## amorphous InGaZnO4 of low density (4.75 g/cm³), In atom (with a share of the trapped electrons; neighbours O at 2.14, 2.14 and 2.18 Å; nearest metal In at 2.96 Å; 1.87 Å from the defect) at an O vacancy (charge 0; the missing O was bonded to 3 In; nearest metals In at 1.9 Å, In at 2.0 Å, In at 3.0 Å, Zn at 3.3 Å and In at 3.6 Å)
r2SCAN ΔSCF results
remark: not checked against measurements; a learned potential made the glass
core-electron binding energy shift ΔCEBE of In 3d from the In mean in the defect-free film: -0.60 eV

## C in place of one Ni atom in the top plane of the ferromagnetic Ni(100) surface, C displaced from the lattice site after relaxation
rev-vdW-DF2 results
remark: this method missed its lab check on pure metals
energy of substituting carbon from gaseous CH₄ less 2 H₂ for nickel, with the removed atom going to ferromagnetic solid nickel: 1.75 eV
E_segr from a like site at 5.2 Å depth to this site (negative if exothermic): -1.28 eV

## gaseous Fe(CO)4(CNMe)⁻, doublet, in loosely held pieces, anion of: tetracarbonyl(methyl isocyanide)iron
ωB97X-D3(BJ) results
shortest Fe–C distance: 1.770 Å

## aqueous-phase reaction between H₂O and Ge(OH)₃(SnH₃) forming Ge(OH)₄ and SnH₄, un-ionized molecules at 1 M in pure water, without explicit solvation
ωB97M-V/C-PCM//B3LYP-D4 results
remark: checked against only a few measurements
Δ_rG(25 °C): -9.0 kJ mol⁻¹

## TiBr4 adsorbed on bare monoclinic ZrO2(-111), coverage 0.75 per nm², intact
RPBE-D3//r2SCAN+rVV10 results
remark: not checked against measurements
adsorption energy (negative if bound): -2.43 eV

## the asymmetric 45° grain boundary (-2 0 1)/(-9 1 2) in θ-CuAl2
RPBE results
remark: not checked against measurements
GB energy: 0.41 J/m^2

## isolated system of one neutral palladium atom and one neutral rhenium atom, lowest state identified, atoms colliding head-on, vs. initial relative kinetic energy
scalar-relativistic Hartree-Fock results
remark: not checked against measurements
distance of closest approach at 300 eV: 0.960 Å
distance of closest approach at 1000 eV: 0.730 Å
distance of closest approach at 3000 eV: 0.537 Å

## a 6-atom In cluster on bare MgO(100), lowest heaped or upright form
r2SCAN+rVV10 results
shortest In-In internuclear distance in the cluster: 2.87 Å
shortest distance to a surface O atom: 2.43 Å
total Bader charge of the cluster: -0.21 e
net Hirshfeld spin moment of the cluster: 0.0 μB
E_adh, frozen free-cluster reference (positive = bound): 3.29 eV